## SmMg4CuAs4 [No. 186], temperature: 300
Boltzmann equation in PET-OMat, on a structure that the potential relaxed and DFT didn't results
MLIP-predicted mean relative line width of the phonon modes at 300 K from the Peierls-Boltzmann equation: 8.1 %

## TlIn3I4 [Pm]
r2SCAN meta-GGA results
V/N: 38.5 Å³ per atom

## CaTi4CN4 [No. 166]
linear response in PBEsol results
electron-phonon coupling constant λ: 0.51

## lead magnesium tungstate [No. 31], temperature: 300
Boltzmann equation in PET-MAD, on a structure that the potential relaxed and DFT didn't results
direction-averaged lattice thermal conductivity at 300 K from the phonon BTE with a machine-learning interatomic potential: 1.37 W/(m K)
κ_L along the highest-κ_L direction (BTE, MLIP, 300 K): 1.72 W/(m K)
smallest eigenvalue of κ_lat (ML potential, phonon BTE, T = 300 K): 1.10 W/(m K)
MLIP-based Boltzmann-transport lattice thermal conductivity anisotropy (highest/lowest direction) at 300 K: 1.57
MLIP-BTE average κ_lat at 300 K with no isotope scattering: 1.37 W/(m K)
MLIP-predicted mean relative line width of the phonon modes at 300 K from the Peierls-Boltzmann equation: 6.3 %